compound & space group & theory & result \\
\hline
AgBi8Cu7O8S8 & P-4m2 & r2SCAN+rVV10 & mass density 8.44 g/cc; energy relative to competing phases 9 meV atom⁻¹; E$_{coh}$ 3.92 eV per atom \\
WMo$_2$Tc$_3$Al & P4/nmm & r2SCAN meta-GGA & formation energy from the elements -0.19 eV per atom \\
SrBi$_4$Nb$_2$O$_{11}$Te & Pmc2$_1$ & r2SCAN meta-GGA & mean atomic volume 15.6 Å3/atom \\
CaHo$_6$FeNi$_8$Sb$_8$ & F$\bar{4}$3m & r2SCAN meta-GGA & formation energy from the elements -0.83 eV per atom \\